Simulation summary

* tantalum nickel silicide Ta$_2$NiSi$_2$ (#12): r²SCAN length of lattice vector a 8.483 Å, lattice parameter b 5.015 Å, cell length c 3.620 Å, D$_{calc}$ 11.37 g/cm^3, mean NN distance 2.407 Å, mean separation ⟨d⟩ between tantalum and its 15 closest neighbors 2.898 Å
* scandium bismuth telluride Sc$_3$Bi$_2$Te (#15): r²SCAN D$_{calc}$ 7.059 g/cm^3, mean NN distance 2.975 Å, length of lattice vector a 7.316 Å, lattice parameter b 12.69 Å, cell length c 7.315 Å, lattice parameter β (conventional cell) 109.5 °
* sodium palladium selenide Na$_2$PdSe$_2$ (#36), (100) surface plane, slab thickness = 5.5 Å: DFT-LDA (remark: doubtful: it includes the strain energy of another functional's geometry) E$_{surf}$ 0.9 J/m2
* SrV2O6 (C2/m), K substituting for Sr, 1 in 6: HSE (remark: doubtful: it includes the strain energy of another functional's geometry) substitutional energy 5.6 eV
* SrSnF6 (P312), neutral F vacancy, 24-atom cell: GGA-PBEsol cell spin magnetic moment 1 μB, largest on-site spin moment 0.153 μB
* Bi4SeS2 (C2/m): vdW-DF-C09 theoretical band gap 0.0 eV
* HfZrFe4 (F-43m), Ru substituting for Fe, 1 in 16: DFT-LDA density of states N(E) averaged over approximately E$_F$ ± 0.4 eV 1.171 states/eV per atom, spin polarization P close to the Fermi level -17.52 %, cell spin magnetic moment 19.83 μB, largest on-site spin moment 1.497 μB
* yttrium copper silicide YCuSi (#47): HSE12s density of states N(E) averaged over approximately E$_F$ ± 0.4 eV 0.374 states/eV per atom
* iron silicide Fe$_5$Si (#123): GGA-PBEsol density of states N(E) averaged over approximately E$_F$ ± 0.4 eV 1.000 states/eV per atom, spin polarization P close to the Fermi level 29.75 %, largest on-site spin moment 2.377 μB
* Ca-Sc-Zn compound CaSc$_2$Zn$_9$ (#12), (100) surface plane, slab thickness = 4.3 Å: GGA-PBEsol density of states N(E) averaged over approximately E$_F$ ± 0.2 eV 0.942 states/eV per atom
* lanthanum platinum aluminum silicide LaPtAlSi$_2$ (#107), (100) surface plane, slab thickness = 10.9 Å: BEEF-vdW (remark: doubtful: it includes the strain energy of another functional's geometry) E$_{surf}$ 1.1 J/m2
* Ti5TaRu6 (Immm), (001) surface, 13.0 Å film: r²SCAN density of states N(E) averaged over approximately E$_F$ ± 0.2 eV 0.583 states/eV per atom
* Sb$_8$Te$_3$ (#12), N$_\text{i}^{0}$, periodic cell with 33 atoms: HSEsol density of states N(E) averaged over approximately E$_F$ ± 0.4 eV 0.172 states/eV per atom
* Y-Pt-Sn compound Y$_2$Pt$_2$Sn (#127), Ni$_\text{Pt}$, substituted fraction x = 1/12: BEEF-vdW density of states N(E) averaged over approximately E$_F$ ± 0.4 eV 0.518 states/eV per atom
* Cu3Au-type PtCu$_3$, (311) surface plane, slab thickness = 6.6 Å: GGA-PBEsol density of states N(E) averaged over approximately E$_F$ ± 0.2 eV 0.420 states/eV per atom
* Rb$_2$GeClBr$_3$ (#71): GGA-PBEsol length of lattice vector a 5.163 Å, lattice parameter b 5.380 Å, cell length c 17.08 Å
* D022 tantalum trialuminide, Ag$_\text{Ta}$, substituted fraction x = 1/9: GGA-PBEsol substitutional energy 1.9 eV
* ordered Cd$_{0.8}$Hg$_{0.2}$S$_{0.8}$Te$_{0.2}$ (#8), P$_\text{S}$ (site 3 of 4), substituted fraction x = 1/12: r²SCAN length of lattice vector a 14.16 Å, lattice parameter b 4.144 Å, cell length c 10.50 Å, mean dopant-site bond length (CN = 4) 2.472 Å, lattice volume change on a per-atom basis -0.355 %
* Nb5S4 (I4/m), Te substituting for S, 1 in 12: GGA-PBEsol substitutional energy 1.6 eV
* Ti-Ru-Rh-Zn compound TiRuRhZn (#99), (110) surface plane, slab thickness = 8.6 Å: TM E$_{vac}$ − E$_F$ 4.7 eV
* Nb-Rh compound NbRh$_3$ (#221), (111) surface plane, slab thickness = 8.9 Å: mBEEF E$_{vac}$ − E$_F$ 5.0 eV
* lanthanum aluminum germanide LaAlGe$_2$ (#63), (001) surface plane, slab thickness = 7.1 Å: DFT-LDA E$_{vac}$ − E$_F$ 3.7 eV
* Sr-Hg compound SrHg$_3$ (#194), Na$_\text{Sr}$, substituted fraction x = 1/6: DFT-LDA density of states N(E) averaged over approximately E$_F$ ± 0.4 eV 0.391 states/eV per atom
* In5Al3N8 (Pm), neutral In vacancy (site 2 of 4), 32-atom cell: r²SCAN cell spin magnetic moment 3 μB, largest on-site spin moment 0.604 μB